Calculated properties

| Crystal | Space group | Case | Method | Remark | Formation energy [eV per atom] |
|---|---|---|---|---|---|
| magnesium gallium selenide (MgGa2Se4) | No. 111 | - | DFT-PBEsol | - | -0.75 |
| Cu2TlInSe4 | I-4 | 1 + 1 superlattice | MS-B86bl | doubtful: it includes the strain energy of another functional's geometry | -0.26 |
| SnCu2ZrHfSiP2 | No. 25 | 1/1 SL | MS1 | doubtful: it includes the strain energy of another functional's geometry | -0.53 |
| CdAgNaSeS | No. 156 | 2/2 SL | hybrid DFT (HSE06) | - | -0.70 |
| Al2Ti2N | No. 166 | - | PET-OMat-S (machine-learned potential) | - | -0.91 |
| ZnNb3 | No. 223 | - | revTPSS | doubtful: it includes the strain energy of another functional's geometry | 0.00 |
| PtYSiGe | No. 12 | 2/2 SL | DFT (r2SCAN) | - | -0.97 |
| Ni3Co3Ir4 | No. 123 | 1/1 SL | vdW-DF-cx | doubtful: it includes the strain energy of another functional's geometry | 0.05 |